First-principles data

Task: estimate the r2SCAN result for Be at the Σ3 (111)[1-10] symmetric tilt grain boundary in bcc Mo (one solute atom per 0.69 nm²) (remark: only its sign was checked against measurements).
Answer: change in ideal work of separation per segregant atom, Rice-Wang thermodynamic model, segregant at its most favourable site on either fracture surface (negative if embrittling) 0.37 eV and segregation-induced change in ideal work of fracture per unit area, solute at its most stable site on either fracture surface 0.09 J/m2